First-principles data

nickel monosilicide (NiSi) in P4/mmm, tetragonal by PBE+SOC → D(E) averaged from about 0.4 eV below to about 0.4 eV above EF 0.330 states/eV per atom
Sb6AlP4As3 in R3m, rhombohedral by WC → D(E) averaged from about 0.4 eV below to about 0.4 eV above EF 0.205 states/eV per atom